## second intermediate in the aqueous cleavage of the Ti-N bond of Ti(NH2)3-NHTi(NH2)3 (a cluster model of a nitrogen-rich nitride of Ti) by H2O2 (keeping its O-O bond), 3 further explicit waters, etchant at 1 mol/L, a path on which the metal first binds the new group; at this point: with the bond whole and a new group other than water on the metal
B3LYP-D4/C-PCM results
Ti–N(leaving group) distance: 2.107 Å

## first transition state in the aqueous cleavage of the Ti-N bond of Ti(OH)3-NHTi(OH)3 (a cluster model of the oxidised surface of a nitride of Ti) by oxalic acid, 3 further explicit waters, etchant at 1 mol/L, a path on which the metal first binds the new group; at this point: Ti-O forms and H transfer
B3LYP-D4/C-PCM results
Ti–N(leaving group) distance: 2.048 Å
abs(ν_imag): 62 cm^-1
internuclear distance of the nascent Ti–O bond: 3.072 Å
angle between the forming bond and the leaving-group bond: 65 deg

## the second intermediate in the aqueous cleavage of the Ti-N bond of Ti(OH)3-NHTi(OH)3 (a cluster model of the oxidised surface of a nitride of Ti) by HF2⁻, 3 further explicit waters, etchant at 1 mol/L, a path on which the metal first binds the new group; at this point: with the bond whole and a new group other than water on the metal
B3LYP-D4/C-PCM results
Ti–N(leaving group) distance: 2.144 Å

## intermediate in the aqueous cleavage of the Ti-N bond of Ti(OH)3-NH2 (a cluster model of the oxidised surface of a nitride of Ti) by HF with H3O⁺, 3 further explicit waters, etchant at 1 mol/L, its parts already together, a path on which the metal first binds the new group; at this point: with the bond whole and a new group other than water on the metal
B3LYP-D4/C-PCM results
Ti–N(leaving group) distance: 2.187 Å
internuclear separation R(Ti–F) of the new bond: 1.853 Å
angle between the newly formed bond and the leaving-group bond: 88 deg

## gaseous Ti(NHtBu)(OMe)3
PBE0-D3(BJ) results
r(Ti-N) between the central atom and the ligand: 1.889 Å
r_min(Ti–O), centre to ligand: 1.787 Å
largest Ti-O separation between central Ti and a ligand O: 1.798 Å
intrinsic atomic orbital (IAO) charge of the central Ti atom: 1.46 e
central-atom Ti charge from Bader charge analysis: 2.28 e

## the gas-phase reaction Ti(N(CH3)2)4 + Si(NH2)4 → Ti(NHSi(NH2)3)(N(CH3)2)3 + HN(CH3)2, second reactant: a molecular model of an amino group; surface modeled: silicon nitride
ωB97X-D3(BJ) results
d(Ti-N) for the reacting bond of reactant 1: 1.90 Å
Mayer bond order of the first reactant's reacting titanium–nitrogen bond: 0.96
q(Ti) (Hirshfeld, reactant 1): 0.51 e
bond distance d(H–N) (reactant 2, reacting bond): 1.01 Å
BO_Mayer(H–N) of the reacting bond in reactant 2: 0.95

## the product complex of the gas-phase reaction Ti(N(CH3)2)4 + Si(OH)(NH2)3 → Ti(OSi(NH2)3)(N(CH3)2)3 + HN(CH3)2, singlet; second reactant: a molecular model of a silanol on nitride; surface modeled: silicon nitride
ωB97X-D3(BJ) results
Ti–N separation for the bond that undergoes scission in the reaction: 2.42 Å
Mayer bond index of the Ti-N bond that the reaction cleaves: 0.29
H–O separation for the bond that undergoes scission in the reaction: 2.68 Å
Mayer bond index of the H-O bond that the reaction cleaves: 0.00
r_Ti–O (bond formed during the reaction): 1.85 Å
titanium-oxygen bond order from Mayer analysis for the bond that the reaction forms: 0.86